Calculated properties

Ga16MoSi15O48 (P312) by r²SCAN (remark: the magnetic order is undecided) => net moment 0.03 μB/atom
Dy2NiSi2 (C2/m) by r²SCAN+rVV10 (remark: 4f moments left out; the magnetic order is undecided) => net moment 0.12 μB/atom
Sr2CoTeO6 (P21/c) by r²SCAN => net moment 0.00 μB/atom
Mn4Fe2Ga3 (C2/m) by r²SCAN => net moment 2.08 μB/atom
KSr2BiF8 (I4/mmm) by r²SCAN => net moment 0.00 μB/atom
Zr3NbC4 (C2/m) by r²SCAN => net moment 0.00 μB/atom
SrInReO6 (P-31c) by r²SCAN => net moment 0.00 μB/atom
Cu12OsO4(PO4)3 (Cm) by r²SCANh => net moment 0.00 μB/atom